Relaxed structures from a DFT study of O on P's site at the antiphase boundary on (110) in GaP (F-43m)

They can include metastable forms and reference structures, such as a clean host or a free molecule. Learned potentials proposed many of the starting structures, and made any amorphous part.

A guest at one site (Ga108OP107, charge +1), relaxed in r2SCAN:
216
Lattice="0 10.904 0 -11.5654 0 0 0 0 34.7401" pbc="T T T"
Ga -5.772 2.937 0.947
Ga -1.939 2.937 0.947
P -3.856 4.309 0.941
P -3.856 9.754 0.935
P -11.542 4.242 0.984
P -7.735 4.242 0.984
Ga -9.638 8.385 0.952
Ga -5.803 8.419 0.98
Ga -1.908 8.419 0.98
P -11.521 9.805 0.96
P -7.756 9.805 0.96
Ga -9.638 2.825 1.093
Ga -3.856 0.2 2.845
Ga -11.428 0.322 2.847
Ga -7.849 0.322 2.847
O -9.638 1.582 2.865
P -5.823 1.587 2.887
P -1.888 1.587 2.887
Ga -11.564 5.661 2.853
Ga -7.713 5.661 2.853
Ga -3.856 5.675 2.853
P -9.638 7.024 2.891
P -5.794 7.032 2.894
P -1.917 7.032 2.894
Ga -9.638 2.832 4.669
P -11.539 4.245 4.718
P -7.737 4.245 4.718
P -11.513 9.826 4.74
P -7.763 9.826 4.74
Ga -5.773 2.951 4.821
Ga -1.938 2.951 4.821
P -3.856 4.316 4.762
Ga -9.638 8.405 4.818
Ga -5.803 8.447 4.79
Ga -1.908 8.447 4.79
P -3.856 9.777 4.763
P -9.638 1.45 6.675
P -5.781 1.505 6.727
P -1.93 1.505 6.727
Ga -11.545 5.515 6.744
Ga -7.731 5.515 6.744
Ga -3.856 5.577 6.749
P -9.638 6.949 6.711
P -5.808 6.965 6.686
P -1.903 6.965 6.686
Ga -7.698 0.082 6.781
Ga -3.856 0.095 6.777
Ga -0.013 0.082 6.781
P -9.638 2.592 8.594
Ga -7.706 3.996 8.613
Ga -3.856 4.024 8.615
Ga -0.005 3.996 8.613
P -9.638 8.033 8.648
P -5.789 8.024 8.64
P -1.922 8.024 8.64
Ga -7.706 9.436 8.626
Ga -3.856 9.434 8.613
Ga -0.005 9.436 8.626
P -5.776 2.599 8.653
P -1.935 2.599 8.653
Ga -9.638 1.14 10.544
Ga -5.777 1.14 10.569
Ga -1.934 1.14 10.569
P -11.563 5.229 10.613
P -7.714 5.229 10.613
P -3.855 5.236 10.623
Ga -9.638 6.588 10.572
Ga -5.786 6.585 10.569
Ga -1.925 6.585 10.569
P -7.709 10.691 10.611
P -3.855 10.678 10.611
P -0.001 10.691 10.611
P -9.638 2.515 12.481
P -5.782 2.516 12.498
P -1.929 2.516 12.498
Ga -7.711 3.877 12.537
Ga -3.855 3.878 12.543
Ga 0 3.877 12.537
P -9.638 7.972 12.495
P -5.786 7.971 12.492
P -1.925 7.971 12.492
Ga -7.712 9.336 12.538
Ga -3.855 9.331 12.539
Ga 0.001 9.336 12.538
Ga -9.638 1.153 14.435
Ga -5.782 1.152 14.444
Ga -1.929 1.152 14.444
Ga -9.638 6.606 14.441
Ga -5.785 6.606 14.44
Ga -1.926 6.606 14.44
P -7.711 5.242 14.452
P -3.855 5.245 14.455
P 0 5.242 14.452
P -7.711 10.696 14.455
P -3.855 10.693 14.455
P 0 10.696 14.455
P -9.638 2.516 16.372
P -5.783 2.516 16.378
P -1.928 2.516 16.378
Ga -7.711 3.88 16.379
Ga -3.855 3.881 16.38
Ga 0 3.88 16.379
P -9.638 7.967 16.377
P -5.784 7.967 16.376
P -1.927 7.967 16.376
Ga -7.711 9.331 16.38
Ga -3.855 9.33 16.38
Ga 0 9.331 16.38
Ga -9.638 1.153 18.316
Ga -5.783 1.153 18.318
Ga -1.928 1.153 18.318
P -7.711 5.242 18.299
P -3.855 5.243 18.3
P 0 5.242 18.299
Ga -9.638 6.604 18.318
Ga -5.784 6.605 18.318
Ga -1.927 6.605 18.318
P -7.711 10.695 18.299
P -3.855 10.694 18.3
P 0 10.695 18.299
Ga -7.711 3.879 20.221
Ga -3.855 3.88 20.221
Ga 0 3.879 20.221
Ga -7.711 9.332 20.221
Ga -3.855 9.331 20.221
Ga 0 9.332 20.221
P -9.638 2.516 20.259
P -5.783 2.517 20.259
P -1.928 2.517 20.259
P -9.638 7.969 20.259
P -5.784 7.969 20.259
P -1.927 7.969 20.259
P -7.711 5.232 22.141
P -3.855 5.234 22.14
P 0 5.232 22.141
P -7.711 10.685 22.14
P -3.855 10.684 22.14
P 0 10.685 22.14
Ga -9.638 1.138 22.194
Ga -5.783 1.137 22.192
Ga -1.928 1.137 22.192
Ga -9.638 6.589 22.192
Ga -5.784 6.589 22.192
Ga -1.927 6.589 22.192
P -9.638 2.588 24.114
P -5.783 2.588 24.107
P -1.928 2.588 24.107
Ga -7.711 3.997 24.145
Ga -3.856 3.998 24.143
Ga 0 3.997 24.145
P -9.638 8.039 24.108
P -5.784 8.039 24.109
P -1.927 8.039 24.109
Ga -7.711 9.448 24.143
Ga -3.856 9.447 24.143
Ga 0 9.448 24.143
Ga -7.711 0.09 25.998
Ga -3.856 0.088 25.998
Ga 0 0.09 25.998
P -9.638 1.498 26.05
P -5.783 1.498 26.04
P -1.928 1.498 26.04
Ga -7.711 5.54 26.001
Ga -3.856 5.542 25.999
Ga 0 5.54 26.001
P -9.638 6.951 26.042
P -5.784 6.951 26.043
P -1.927 6.951 26.043
Ga -5.781 2.947 27.949
Ga -1.93 2.947 27.949
Ga -9.638 8.404 27.948
Ga -9.638 2.947 27.967
P -7.71 4.302 28.011
P -3.856 4.305 28.007
P -0.001 4.302 28.011
Ga -5.785 8.402 27.952
Ga -1.926 8.402 27.952
P -7.711 9.761 28.009
P -3.856 9.756 28.007
P 0 9.761 28.009
Ga -7.709 0.21 29.923
Ga -3.856 0.197 29.925
Ga -0.002 0.21 29.923
P -9.638 1.571 29.921
P -5.779 1.57 29.891
P -1.933 1.57 29.891
Ga -11.564 5.657 29.922
Ga -7.713 5.657 29.922
Ga -3.856 5.661 29.919
P -9.638 7.02 29.885
P -5.786 7.019 29.89
P -1.926 7.02 29.89
Ga -5.776 2.94 31.821
Ga -1.935 2.94 31.821
Ga -9.638 8.379 31.819
Ga -5.792 8.372 31.832
Ga -1.919 8.372 31.832
P -7.712 9.742 31.842
P -3.856 9.728 31.849
P 0.001 9.742 31.842
Ga -9.638 2.942 31.864
P -7.709 4.294 31.852
P -3.856 4.316 31.854
P -0.002 4.294 31.852
Ga -7.706 0.207 33.745
Ga -3.856 0.207 33.747
Ga -0.005 0.207 33.745
P -9.638 1.554 33.827
P -5.781 1.573 33.758
P -1.931 1.572 33.758
Ga -11.543 5.629 33.78
Ga -7.734 5.629 33.78
Ga -3.856 5.687 33.774
P -9.638 7.018 33.77
P -5.813 7.026 33.797
P -1.898 7.026 33.797

A guest at one site (Ga108OP107, charge +1), relaxed in r2SCAN:
216
Lattice="0 10.904 0 -11.5654 0 0 0 0 34.7401" pbc="T T T"
Ga -5.783 2.922 0.95
Ga -9.757 3.034 0.947
Ga -1.81 3.032 0.947
P -7.747 4.313 0.933
P -3.819 4.313 0.933
O 0.001 4.317 0.931
P 0 9.746 0.932
P -7.718 9.756 0.933
P -3.847 9.756 0.933
Ga -9.637 8.387 0.951
Ga -5.783 8.399 0.95
Ga -1.929 8.387 0.951
Ga 0 5.537 2.688
Ga -7.729 0.244 2.82
Ga -3.837 0.243 2.82
Ga 0 0.205 2.845
P -9.665 6.967 2.837
P -1.9 6.967 2.837
P -9.683 1.625 2.861
P -5.783 1.581 2.887
P -1.882 1.625 2.861
Ga -7.701 5.664 2.854
Ga -3.864 5.664 2.854
P -5.783 7.034 2.884
P 0 4.279 4.685
P -7.742 9.767 4.726
P -3.824 9.767 4.726
Ga -9.631 2.947 4.828
Ga -1.934 2.947 4.828
Ga -5.783 2.952 4.826
P -7.708 4.308 4.763
P -3.857 4.308 4.763
Ga -9.661 8.374 4.792
Ga -5.783 8.437 4.799
Ga -1.905 8.374 4.792
P 0 9.755 4.753
P -9.638 1.494 6.721
P -5.783 1.486 6.713
P -1.928 1.494 6.721
Ga 0 5.543 6.706
P -9.636 6.947 6.71
P -1.93 6.947 6.71
P -5.783 6.976 6.71
Ga -7.717 0.076 6.754
Ga -3.848 0.076 6.754
Ga 0 0.084 6.767
Ga -7.7 5.55 6.765
Ga -3.865 5.55 6.765
P -9.636 2.592 8.646
P -5.783 2.579 8.646
P -1.93 2.592 8.646
Ga -7.703 4 8.617
Ga -3.862 4 8.617
Ga 0 3.993 8.583
P -9.64 8.037 8.644
P -1.925 8.037 8.644
Ga -7.712 9.447 8.617
Ga -3.854 9.447 8.617
Ga 0 9.447 8.621
P -5.783 8.044 8.654
Ga -9.638 1.142 10.57
Ga -5.783 1.137 10.57
Ga -1.927 1.142 10.57
P -7.709 5.233 10.618
P -3.856 5.233 10.618
P 0 5.233 10.59
Ga -9.637 6.589 10.565
Ga -5.783 6.591 10.572
Ga -1.928 6.589 10.565
P -7.713 10.687 10.614
P -3.853 10.687 10.614
P 0 10.688 10.617
P -9.638 2.52 12.497
P -5.783 2.517 12.498
P -1.927 2.52 12.497
Ga -7.709 3.881 12.542
Ga -3.856 3.881 12.542
Ga 0 3.883 12.525
P -9.639 7.969 12.494
P -5.783 7.972 12.498
P -1.927 7.969 12.494
Ga -7.712 9.333 12.538
Ga -3.854 9.333 12.538
Ga 0 9.333 12.539
Ga -9.639 1.155 14.443
Ga -5.783 1.153 14.443
Ga -1.927 1.155 14.443
P 0 5.244 14.448
Ga -9.638 6.606 14.441
Ga -5.783 6.608 14.443
Ga -1.927 6.606 14.441
P -7.71 5.245 14.457
P -3.856 5.245 14.457
P -7.711 10.696 14.456
P -3.854 10.696 14.456
P 0 10.695 14.457
P -9.638 2.517 16.379
P -5.783 2.516 16.38
P -1.927 2.517 16.379
Ga -7.71 3.881 16.381
Ga -3.856 3.881 16.381
Ga 0 3.881 16.377
P -9.638 7.968 16.379
P -5.783 7.97 16.38
P -1.927 7.968 16.379
Ga -7.711 9.333 16.381
Ga -3.854 9.333 16.381
Ga 0 9.332 16.381
Ga -9.638 1.155 18.319
Ga -5.783 1.154 18.319
Ga -1.927 1.155 18.319
P -7.71 5.244 18.303
P -3.855 5.244 18.303
P 0 5.243 18.302
Ga -9.638 6.606 18.319
Ga -5.783 6.606 18.319
Ga -1.927 6.606 18.319
P -7.711 10.696 18.303
P -3.854 10.696 18.303
P 0 10.696 18.303
Ga -7.71 3.881 20.222
Ga -3.855 3.881 20.222
Ga 0 3.882 20.226
Ga -7.711 9.333 20.222
Ga -3.854 9.333 20.222
Ga 0 9.332 20.222
P -9.638 2.518 20.262
P -5.783 2.517 20.262
P -1.927 2.518 20.262
P -9.638 7.969 20.262
P -5.783 7.971 20.261
P -1.927 7.969 20.262
P -7.71 5.235 22.143
P -3.856 5.235 22.143
P -7.711 10.685 22.144
P -3.854 10.685 22.144
P 0 10.685 22.143
Ga -9.638 1.138 22.193
Ga -5.783 1.137 22.193
Ga -1.927 1.138 22.193
P 0 5.234 22.152
Ga -9.638 6.59 22.195
Ga -5.783 6.592 22.193
Ga -1.928 6.59 22.195
P -9.638 2.589 24.111
P -5.783 2.587 24.111
P -1.928 2.589 24.112
Ga -7.709 3.997 24.144
Ga -3.856 3.997 24.144
P -9.639 8.038 24.115
P -5.783 8.042 24.111
P -1.926 8.038 24.115
Ga -7.712 9.449 24.147
Ga -3.853 9.449 24.147
Ga 0 9.449 24.146
Ga 0 3.996 24.157
Ga -7.713 0.09 26.003
Ga -3.853 0.09 26.003
Ga 0 0.092 25.999
P -9.639 1.503 26.046
P -5.783 1.497 26.044
P -1.927 1.503 26.046
Ga -7.708 5.539 26
Ga -3.857 5.539 26
Ga 0 5.537 26.025
P -9.637 6.947 26.049
P -1.928 6.947 26.049
P -5.783 6.952 26.044
Ga -5.783 8.403 27.95
Ga -5.783 2.941 27.954
Ga -9.636 2.953 27.954
Ga -1.929 2.953 27.954
P -7.706 4.307 28.012
P -3.86 4.307 28.012
P 0 4.306 28.048
Ga -9.64 8.399 27.954
Ga -1.925 8.399 27.954
P -7.713 9.755 28.012
P -3.852 9.755 28.012
P 0 9.756 28.006
Ga -7.718 0.193 29.931
Ga -3.847 0.193 29.931
Ga 0 0.201 29.919
P -9.639 1.565 29.887
P -5.783 1.552 29.893
P -1.926 1.565 29.887
Ga -7.703 5.666 29.922
Ga -3.862 5.666 29.922
P -9.637 7.02 29.899
P -5.783 7.042 29.9
P -1.928 7.02 29.899
Ga 0 5.666 29.973
Ga -9.634 2.934 31.809
Ga -5.783 2.934 31.81
Ga -1.931 2.934 31.809
P -7.708 4.297 31.839
P -3.857 4.297 31.839
Ga -9.661 8.355 31.845
Ga -5.783 8.413 31.838
Ga -1.904 8.354 31.846
P 0 9.743 31.849
P 0 4.279 31.92
P -7.74 9.751 31.875
P -3.825 9.751 31.875
Ga -7.727 0.24 33.781
Ga -3.838 0.24 33.781
Ga 0 0.204 33.757
P -9.683 1.625 33.778
P -5.783 1.581 33.755
P -1.882 1.624 33.778
Ga -7.701 5.662 33.75
Ga -3.864 5.662 33.75
P -9.663 6.967 33.808
P -5.782 7.033 33.762
P -1.901 6.966 33.809
Ga 0.001 5.541 33.923

A guest at one site (Ga108OP107, charge +1), relaxed in r2SCAN:
216
Lattice="0 10.904 0 -11.5654 0 0 0 0 34.7401" pbc="T T T"
Ga -9.781 3.147 0.949
P -7.74 4.34 0.935
P -3.913 4.328 0.937
O -11.253 4.524 0.934
P -3.856 9.748 0.935
P -0.002 9.743 0.935
P -7.714 9.778 0.936
Ga -2.251 2.729 0.956
Ga -5.849 2.919 0.953
Ga -9.619 8.404 0.954
Ga -5.791 8.4 0.953
Ga -1.932 8.382 0.954
Ga -11.484 5.561 2.644
Ga -11.557 0.208 2.836
Ga -7.759 0.264 2.825
P -9.702 1.663 2.839
P -1.87 6.954 2.829
Ga -3.896 0.191 2.854
P -5.803 1.582 2.895
P -1.935 1.559 2.919
Ga -7.687 5.68 2.862
Ga -3.848 5.673 2.874
P -9.627 7.013 2.86
P -5.769 7.043 2.892
P -11.562 4.298 4.656
P -7.741 9.788 4.734
Ga -9.642 2.951 4.826
Ga -5.794 2.957 4.833
Ga -1.938 2.975 4.835
P -7.716 4.314 4.766
P -3.867 4.314 4.773
Ga -9.651 8.398 4.807
Ga -5.799 8.433 4.814
Ga -1.896 8.365 4.783
P -3.835 9.74 4.754
P -0.001 9.767 4.753
P -9.64 1.501 6.724
P -5.783 1.493 6.721
P -1.927 1.507 6.721
Ga -0.001 5.541 6.695
P -1.929 6.95 6.709
P -9.64 6.956 6.712
P -5.793 6.975 6.72
Ga -7.718 0.088 6.762
Ga -3.847 0.086 6.762
Ga -0.002 0.092 6.769
Ga -7.711 5.551 6.771
Ga -3.868 5.56 6.774
P -1.932 2.599 8.65
Ga -7.709 4.003 8.623
Ga -3.864 4.006 8.624
Ga -0.001 4.001 8.58
P -9.644 8.042 8.648
P -1.926 8.041 8.644
Ga -7.715 9.453 8.621
Ga -3.854 9.452 8.621
Ga -0.003 9.453 8.623
P -9.64 2.596 8.651
P -5.784 2.587 8.653
P -5.786 8.05 8.659
Ga -9.641 1.146 10.573
Ga -5.785 1.141 10.574
Ga -1.929 1.146 10.572
P -7.711 5.238 10.622
P -3.858 5.239 10.623
P -0.002 5.238 10.59
Ga -9.64 6.594 10.568
Ga -5.785 6.596 10.576
Ga -1.929 6.594 10.567
P -7.715 10.692 10.619
P -3.854 10.691 10.619
P -0.003 10.692 10.62
P -9.64 2.524 12.5
P -5.784 2.521 12.502
P -1.929 2.524 12.5
Ga -7.711 3.885 12.545
Ga -3.857 3.885 12.545
Ga -0.002 3.887 12.526
P -9.64 7.973 12.498
P -5.784 7.977 12.502
P -1.928 7.973 12.497
Ga -7.714 9.337 12.542
Ga -3.855 9.337 12.542
Ga -0.002 9.337 12.542
Ga -9.64 1.159 14.446
Ga -5.784 1.157 14.446
Ga -1.927 1.159 14.446
P -0.001 5.247 14.45
Ga -9.639 6.61 14.444
Ga -5.784 6.611 14.447
Ga -1.928 6.61 14.444
P -7.711 5.248 14.46
P -3.856 5.249 14.461
P -7.712 10.7 14.459
P -3.855 10.7 14.459
P -0.001 10.699 14.459
P -9.638 2.521 16.382
P -5.783 2.52 16.383
P -1.928 2.521 16.382
Ga -7.71 3.885 16.384
Ga -3.856 3.885 16.384
Ga 0 3.886 16.379
P -9.639 7.972 16.382
P -5.783 7.974 16.383
P -1.927 7.972 16.381
Ga -7.712 9.337 16.384
Ga -3.854 9.337 16.384
Ga 0 9.336 16.384
Ga -9.638 1.159 18.322
Ga -5.782 1.158 18.322
Ga -1.926 1.159 18.322
P -7.71 5.248 18.305
P -3.855 5.248 18.305
P 0 5.247 18.305
Ga -9.638 6.61 18.322
Ga -5.782 6.611 18.322
Ga -1.927 6.61 18.322
P -7.711 10.7 18.305
P -3.854 10.7 18.305
P 0 10.7 18.305
Ga -7.709 3.885 20.225
Ga -3.855 3.885 20.225
Ga 0.001 3.886 20.23
Ga -7.71 9.337 20.225
Ga -3.853 9.337 20.225
Ga 0.001 9.337 20.225
P -9.637 2.523 20.265
P -5.782 2.522 20.264
P -1.927 2.523 20.265
P -9.638 7.974 20.265
P -5.782 7.976 20.264
P -1.926 7.974 20.265
P -7.709 5.24 22.145
P -3.855 5.24 22.145
P -7.71 10.691 22.146
P -3.853 10.691 22.146
P 0.001 10.691 22.146
Ga -9.638 1.144 22.196
Ga -5.782 1.142 22.196
Ga -1.926 1.144 22.197
P 0.001 5.239 22.156
Ga -9.637 6.596 22.198
Ga -5.782 6.597 22.195
Ga -1.927 6.596 22.198
P -9.637 2.596 24.114
P -5.781 2.593 24.112
P -1.926 2.596 24.115
Ga -7.708 4.004 24.146
Ga -3.855 4.004 24.146
P -9.638 8.045 24.117
P -5.782 8.049 24.112
P -1.925 8.044 24.118
Ga -7.711 9.456 24.149
Ga -3.852 9.455 24.149
Ga 0.001 9.455 24.149
Ga -11.564 4.003 24.162
Ga -7.713 0.097 26.005
Ga -3.851 0.097 26.005
Ga 0 0.099 26.002
P -9.639 1.509 26.048
P -5.782 1.504 26.046
P -1.926 1.51 26.049
Ga -7.708 5.547 26.002
Ga -3.856 5.548 26.001
Ga 0.001 5.543 26.031
P -5.782 6.959 26.045
P -9.637 6.955 26.051
P -1.927 6.954 26.052
Ga -5.784 8.412 27.95
Ga -9.638 2.959 27.956
Ga -5.781 2.951 27.954
Ga -1.927 2.962 27.957
P -7.708 4.311 28.012
P -3.858 4.315 28.013
Ga -9.641 8.406 27.955
Ga -1.923 8.406 27.958
P -7.714 9.763 28.013
P -3.851 9.762 28.013
P 0 9.765 28.011
P 0.001 4.316 28.057
Ga -7.715 0.207 29.928
Ga -3.844 0.203 29.93
Ga 0.001 0.21 29.923
P -9.639 1.574 29.89
P -5.779 1.562 29.892
P -1.923 1.579 29.895
Ga -7.71 5.668 29.921
Ga -3.863 5.678 29.919
P -9.64 7.028 29.9
P -5.791 7.043 29.894
P -1.925 7.025 29.904
Ga 0 5.667 29.99
Ga -9.643 2.938 31.816
Ga -5.792 2.941 31.809
Ga -1.934 2.962 31.81
P -7.714 4.304 31.841
P -3.865 4.305 31.835
Ga -9.649 8.382 31.834
Ga -5.795 8.412 31.829
Ga -1.894 8.347 31.86
P -3.833 9.727 31.854
P -7.736 9.774 31.872
P 0 9.755 31.855
P -11.561 4.297 31.953
P -1.935 1.563 33.732
Ga -7.685 5.679 33.747
Ga -3.846 5.671 33.737
Ga -11.557 0.207 33.772
Ga -3.894 0.191 33.754
Ga -7.757 0.261 33.783
P -5.802 1.583 33.753
P -9.701 1.662 33.804
P -9.623 7.017 33.789
P -5.766 7.042 33.759
P -1.869 6.953 33.822
Ga -11.48 5.568 33.969

A guest at one site (Ga108OP107, charge +1), relaxed in r2SCAN:
216
Lattice="0 10.904 0 -11.5654 0 0 0 0 34.7401" pbc="T T T"
Ga -5.783 2.927 0.949
Ga -1.928 2.927 0.95
P -7.711 4.288 0.935
P -3.856 4.289 0.934
P 0 4.288 0.935
Ga -9.638 8.379 0.95
Ga -5.784 8.379 0.95
Ga -1.927 8.379 0.95
P -7.711 9.742 0.935
P -3.856 9.74 0.934
P 0 9.742 0.935
Ga -9.638 2.926 0.953
Ga -7.711 0.2 2.854
Ga -3.856 0.199 2.851
Ga 0 0.2 2.854
P -9.638 1.563 2.9
P -5.783 1.562 2.892
P -1.928 1.562 2.893
Ga -7.712 5.652 2.853
Ga -3.856 5.654 2.852
Ga 0 5.651 2.852
P -9.639 7.015 2.894
P -5.785 7.015 2.894
P -1.927 7.015 2.894
Ga -9.639 2.941 4.835
Ga -5.783 2.942 4.821
Ga -1.929 2.942 4.821
P -7.711 4.297 4.775
P -3.856 4.3 4.773
P 0 4.297 4.774
Ga -9.638 8.395 4.823
Ga -5.785 8.395 4.824
Ga -1.927 8.395 4.824
P -3.856 9.749 4.773
P -7.712 9.753 4.778
P 0 9.753 4.777
P -5.783 1.493 6.739
P -1.93 1.494 6.74
P -9.638 6.943 6.741
P -5.786 6.944 6.743
P -1.926 6.943 6.742
Ga -7.711 0.086 6.78
Ga -3.856 0.083 6.772
Ga -0.002 0.086 6.778
P -9.639 1.495 6.768
Ga -7.711 5.533 6.774
Ga -3.856 5.537 6.773
Ga 0 5.533 6.773
Ga -7.711 3.988 8.631
Ga -3.857 3.997 8.63
Ga 0 3.99 8.63
Ga -11.564 9.445 8.63
Ga -7.715 9.445 8.634
Ga -3.855 9.439 8.625
P -9.639 2.584 8.709
P -5.78 2.578 8.674
P -1.93 2.583 8.674
P -9.639 8.033 8.673
P -5.787 8.035 8.675
P -1.926 8.034 8.674
Ga -9.64 1.132 10.64
Ga -5.775 1.119 10.572
Ga -1.929 1.129 10.574
P -7.717 5.225 10.64
P -3.86 5.242 10.639
P 0 5.229 10.637
Ga -9.64 6.587 10.578
Ga -5.796 6.593 10.586
Ga -1.924 6.59 10.583
P -7.714 10.683 10.647
P -3.847 10.663 10.639
P 0.001 10.68 10.644
P -5.774 2.508 12.502
P -1.925 2.508 12.51
Ga -7.706 3.849 12.534
Ga -11.562 3.875 12.542
Ga -3.847 3.872 12.534
P -1.902 7.943 12.543
P -9.639 7.963 12.525
P -5.807 7.992 12.523
P -9.645 2.513 12.623
Ga -11.555 9.338 12.558
Ga -3.843 9.305 12.553
Ga -7.747 9.373 12.584
Ga -5.793 1.143 14.423
Ga -1.956 1.135 14.436
P -7.704 5.254 14.432
Ga -5.745 6.624 14.441
P -11.503 5.151 14.513
P -3.837 5.232 14.458
Ga -9.649 6.606 14.461
Ga -1.882 6.551 14.473
P -3.874 10.676 14.464
P -0.019 10.702 14.495
P -7.77 10.767 14.527
Ga -9.725 1.243 14.662
O -9.954 2.288 16.382
P -5.725 2.484 16.382
P -1.9 2.472 16.382
Ga -11.422 3.666 16.382
Ga -3.789 3.896 16.382
Ga -7.374 4.093 16.382
P -1.927 7.936 16.382
P -9.638 7.973 16.382
P -5.783 7.966 16.382
Ga -7.705 9.334 16.382
Ga -3.85 9.318 16.382
Ga -0.023 9.312 16.382
Ga -9.724 1.243 18.102
P -7.769 10.766 18.237
Ga -5.792 1.143 18.34
Ga -1.956 1.135 18.328
P -11.503 5.151 18.251
P -3.837 5.232 18.306
P -7.704 5.253 18.332
Ga -9.649 6.606 18.303
Ga -5.745 6.624 18.323
Ga -1.882 6.551 18.291
P -3.873 10.676 18.3
P -0.019 10.703 18.268
P -9.645 2.513 20.141
Ga -7.706 3.849 20.23
Ga -11.562 3.876 20.222
Ga -3.847 3.873 20.23
P -1.901 7.943 20.221
P -9.639 7.963 20.239
P -5.806 7.992 20.24
Ga -11.555 9.338 20.205
Ga -3.843 9.305 20.211
Ga -7.746 9.373 20.18
P -5.774 2.508 20.262
P -1.925 2.509 20.254
Ga -9.64 1.132 22.123
P -7.717 5.225 22.123
P -3.86 5.242 22.125
P 0 5.229 22.127
P -7.714 10.683 22.116
P -3.847 10.663 22.125
P 0.001 10.68 22.12
Ga -5.775 1.118 22.192
Ga -1.929 1.129 22.189
Ga -9.64 6.587 22.185
Ga -5.796 6.593 22.178
Ga -1.924 6.59 22.181
P -9.639 2.584 24.055
P -5.78 2.578 24.09
P -1.93 2.583 24.09
Ga -7.71 3.988 24.133
Ga -3.857 3.997 24.134
Ga 0 3.99 24.134
P -9.638 8.033 24.091
P -5.787 8.035 24.088
P -1.926 8.034 24.089
Ga -11.563 9.445 24.133
Ga -7.714 9.445 24.13
Ga -3.854 9.439 24.139
Ga -7.711 0.086 25.984
Ga -3.856 0.083 25.992
Ga -0.002 0.086 25.986
P -9.639 1.495 25.996
P -5.783 1.493 26.024
P -1.93 1.494 26.023
Ga -7.711 5.533 25.989
Ga -3.856 5.537 25.991
Ga 0 5.533 25.99
P -9.638 6.943 26.023
P -5.786 6.944 26.021
P -1.926 6.943 26.022
Ga -9.638 2.941 27.929
Ga -5.782 2.942 27.943
Ga -1.929 2.942 27.942
Ga -9.638 8.395 27.94
Ga -5.785 8.395 27.94
Ga -1.926 8.394 27.94
P -7.711 4.297 27.989
P -3.856 4.3 27.991
P 0 4.297 27.99
P -3.855 9.749 27.991
P -7.712 9.753 27.985
P 0.001 9.753 27.987
Ga -7.711 0.2 29.909
Ga -3.856 0.199 29.912
Ga 0 0.2 29.91
P -9.638 1.563 29.864
P -5.783 1.562 29.871
P -1.928 1.562 29.871
Ga -7.712 5.652 29.911
Ga -3.856 5.653 29.912
Ga 0 5.651 29.911
P -9.638 7.015 29.87
P -5.785 7.015 29.87
P -1.927 7.015 29.87
Ga -9.638 2.926 31.811
Ga -5.783 2.927 31.814
Ga -1.928 2.927 31.814
P -7.711 4.288 31.829
P -3.856 4.289 31.829
P 0 4.288 31.829
Ga -9.638 8.379 31.814
Ga -5.784 8.379 31.814
Ga -1.927 8.379 31.814
P -7.711 9.742 31.828
P -3.856 9.74 31.83
P 0 9.742 31.829
Ga -7.711 0.2 33.752
Ga -3.856 0.2 33.752
Ga 0 0.201 33.752
P -9.638 1.565 33.752
P -5.783 1.564 33.752
P -1.928 1.564 33.752
Ga -7.711 5.652 33.752
Ga -3.856 5.653 33.752
Ga 0 5.652 33.752
P -9.638 7.016 33.752
P -5.784 7.016 33.752
P -1.927 7.016 33.752
